trigonal TiTa2W3N6 (P3m1, No. 156) | DFT (PBEsol) | electronic density of states near the Fermi level (within about 0.4 eV) 0.374 states/eV per atom | polycrystalline shear modulus in the Voigt-Reuss-Hill approximation 199.6 GPa | polycrystalline Young's modulus (Hill) 506.6 GPa | elastic stiffness constant C11 653.5 GPa | elastic stiffness constant C12 184.4 GPa | elastic stiffness constant C13 220.9 GPa
monoclinic Hf5S (C2/m, No. 12) | MACE-MPA-0 (machine-learned potential) (remark: without LO-TO splitting) | highest optical phonon frequency at Γ 303 cm^-1
monoclinic Mg3HgTe4 (Pm, No. 6) | DFT (PBEsol) | formation energy per atom -0.65 eV/atom
orthorhombic MgScCu2Ag2 (Imm2, No. 44) | hybrid DFT (HSE06) | formation energy per atom -0.14 eV/atom
monoclinic In2TeSe (Cm, No. 8), +3% uniaxial strain along [010] | r2SCAN+D3(BJ) | computed minimum direct band gap 0.952 eV
Cu2In (C2/c), +2.4% biaxial strain in the (010) plane | DFT (r2SCAN) (remark: without LO-TO splitting) | highest optical phonon frequency at Γ 194 cm^-1
monoclinic PtS2O8 (C2/m, No. 12) | rVV10 | conduction-band effective mass 2.27 m_0
monoclinic BaSrZn4O6 (C2/m, No. 12) | DFT (PBEsol) | average electronic part of the relative permittivity 4.767 | mean long-wavelength refractive index 2.183
TiRh2Li (P4/mmm) | HSEsol | elastic stiffness constant C13 88.77 GPa | elastic stiffness constant C33 259.7 GPa | elastic stiffness constant C44 59.88 GPa | Hill-averaged Poisson ratio 0.301 | longitudinal wave velocity of the polycrystalline aggregate 5.606 km/s | transverse elastic wave velocity in the polycrystal 2.993 km/s
rhombohedral In3Ga2As4Sb (R3m, No. 160), at 4.5 GPa | DFT (r2SCAN) | lattice parameter along the a axis 4.160 Å | lattice constant c 51.41 Å | D_calc 5.854 g/cm^3 | average nearest-neighbour interatomic distance 2.504 Å | minimum distance from In to its nearest neighbors 2.566 Å | longest In bond length in the first coordination shell 2.755 Å
L10 AgPd, 1 + 1 superlattice | DFT (PBEsol) | ρ0λ along c 11.59 10⁻¹⁶ Ω m²
NaLiMg2I6 (Cm) | DFT (PBEsol) | harmonic average of the effective mass of holes over crystal directions 2.083 m_0 | polycrystalline shear modulus in the Voigt-Reuss-Hill approximation 5.25 GPa | polycrystalline Young's modulus (Hill) 13.97 GPa | Hill-averaged Poisson ratio 0.330 | longitudinal wave velocity of the polycrystalline aggregate 2.320 km/s
trigonal HfSnS4 (P-3m1, No. 164), +1% biaxial strain in the (0001) plane | r2SCAN+D3(BJ) | lattice parameter along the a axis 3.675 Å | lattice constant c 11.74 Å | D_calc 5.144 g/cm^3 | average nearest-neighbour interatomic distance 2.560 Å | minimum distance from Sn to its nearest neighbors 2.573 Å | longest Sn bond length in the first coordination shell 2.573 Å
orthorhombic Ba4AlGa3O10 (Fmm2, No. 42) | TASK | conduction-band effective mass 0.30 m_0
monoclinic LaNbSe4 (P2/c, No. 13) | DFT (PBEsol) | formation energy per atom -1.19 eV/atom
cubic RbTcF6 (Fm-3m, No. 225), +1% biaxial strain in the (110) plane | DFT (PBEsol) | average volume per atom 25.6 Å³ per atom
1T-TaS2, +2.4% biaxial strain in the (0001) plane | HSE06+D3(BJ) | minimum optical phonon frequency ω_min at the Γ point (imaginary modes negative) 226.5 cm^-1
monoclinic Cu3AsO2Se2 (C2, No. 5) | r2SCAN+D3(BJ)-ATM | electronic density of states near the Fermi level (within about 0.2 eV) 0.578 states/eV per atom
hexagonal BaPt3Cu2 (P6/mmm, No. 191) | DFT (r2SCAN) | ρph(300 K) in the ab plane 20.36 μΩ cm | c-axis electron-phonon resistivity at 300 K 16.74 μΩ cm | electron-phonon coupling parameter 0.209 | electron mean free path at 300 K 14.32 nm
trigonal Sn5Si7 (P3m1, No. 156) | DFT (r2SCAN) (remark: without LO-TO splitting) | highest optical phonon frequency at Γ 456 cm^-1
cubic AgCdIrH6 (F-43m, No. 216) | N12 | formation energy per atom 0.13 eV/atom
orthorhombic WRuCoPd (Pmmm, No. 47) | DFT (PBEsol) | bulk modulus K 293 GPa
orthorhombic BaAl2Te2Se2 (Pnc2, No. 30) | MACE-MPA-0+D3(BJ) (machine-learned potential) | formation energy per atom -1.07 eV/atom
monoclinic Cu2Se (C2/m, No. 12), on the lattice of Cu2Te | rVV10 | electronic density of states near the Fermi level (within about 0.2 eV) 0.176 states/eV per atom
orthorhombic NaKAuP (Ama2, No. 40) | hybrid DFT (HSE06) | computed E_gap 1.35 eV
tetragonal CaBeF4 (I41/a, No. 88) | SevenNet-0 (machine-learned potential) (remark: without LO-TO splitting) | highest optical phonon frequency at Γ 744 cm^-1
monoclinic Pd4Ge (P2/m, No. 10) | hybrid DFT (HSE06) | average volume per atom 15.8 Å³ per atom
tetragonal SnSiO4 (I-4, No. 82) | DFT-LDA | computed minimum direct band gap 3.649 eV
SiGe (Pnnm) | GW (G₀W₀@HSE06) | computed minimum direct band gap 1.117 eV
cubic CrAl (Pm-3m, No. 221) | DFT (PBEsol) (remark: not the ground state) | electronic density of states near the Fermi level (within about 0.2 eV) 0.529 states/eV per atom | average Fermi velocity 3.773 10⁵ m/s | spin polarisation of the electronic states near the Fermi level -22.63 % | largest local spin magnetic moment μ_spin 2.295 μB
VPdSi2 (P4/mmm) | RPA@r2SCAN | formation energy per atom -0.20 eV/atom
monoclinic Pb4Hg2Se4TeS (Cm, No. 8), on the lattice of Cd4Hg2Se4TeS | hybrid DFT (HSE06) | computed minimum direct band gap 1.003 eV